First-principles data

HISS predicts that an As dangling bond (backed by two Ga) with added NH2 near the interface of Al2O3 on As-terminated GaAs(001) (0.7 Å into the GaAs from interface 1, the upper As-terminated (001) face of GaAs against Al2O3) (remark: one site in one model; the site was built around H, so may be tight; a lower structure may be missing; the passivant also bonds to other atoms; a nearby site is lower; a lower state of another sort isn't counted; not checked against measurements) has a binding energy (positive if bound) relative to a free NH2 radical (charge 0 before and after) of 2.72 eV, a binding energy (positive if bound) relative to a free NH2 radical (Fermi level at the VBM of GaAs) of 1.51 eV, a binding energy (positive if bound) relative to a free NH2 radical (Fermi level at mid-gap of GaAs) of 2.32 eV and a binding energy (positive if bound) relative to a free NH2 radical (Fermi level at the CBM of GaAs) of 1.95 eV. DFT (r2SCAN) gives a Si dangling bond (backed by three Si) with added NH2 near the interface of nitrided SiO2 on Si(001) (1.4 Å into the Si from interface 1) (remark: one site in one model; the site was built around H, so may be tight; a lower structure may be missing; its depth differs with its charge; not checked against measurements) a binding energy (positive if bound) relative to a free NH2 radical (charge 0 before and after) of 3.73 eV, a binding energy (positive if bound) relative to a free NH2 radical (Fermi level at the VBM of Si) of 3.73 eV, a binding energy (positive if bound) relative to a free NH2 radical (Fermi level at mid-gap of Si) of 3.73 eV and a binding energy (positive if bound) relative to a free NH2 radical (Fermi level at the CBM of Si) of 3.54 eV. HISS gives an As dangling bond (backed by one As, one Ga and one In) with added NH2 near the interface of Al2O3 on As-terminated In0.5Ga0.5As(001) (0.9 Å into the In0.5Ga0.5As from interface 1, the upper As-terminated (001) face of In0.5Ga0.5As against Al2O3) (remark: one site in one model; the site was built around H, so may be tight; a lower structure may be missing; the passivant also bonds to other atoms; its depth differs with its charge; not checked against measurements) a binding energy (positive if bound) relative to a free NH2 radical (Fermi level at mid-gap of In0.5Ga0.5As) of 2.76 eV and a binding energy (positive if bound) relative to a free NH2 radical (Fermi level at the CBM of In0.5Ga0.5As) of 2.34 eV.